PET-OMat-S (machine-learned potential) gives NbTaC (P2/m, no. 10) (-0.5% biaxial strain parallel to (001)) a V/N of 14.0 Å3/atom.